Simulation summary

One C atom captured by the Mo monovacancy in cubic Mo3Al (space group Pm-3n) (C adjacent to 4 Mo and 2 Al) was studied in RPBE on rescaled r²SCAN geometries (remark: not checked against measurements), where its binding energy of interstitial carbon to the vacancy excluding ZPE (positive for attraction) equals 1.57 eV and its C–vacancy binding energy (relative to interstitial C, positive for attraction, with r2SCAN ZPE correction) equals 1.61 eV. Within r²SCAN+rVV10 on rescaled r²SCAN geometries, C trapped at a vacancy of Si in NiSi2 (space group Fm-3m) (C next to 4 Si, one Ni atom moved from its own site to a site of Si) (remark: not checked against measurements) is found to have a binding energy of interstitial carbon to the vacancy excluding ZPE (positive for attraction) of 0.78 eV and a C–vacancy binding energy (relative to interstitial C, positive for attraction, with r2SCAN ZPE correction) of 0.79 eV.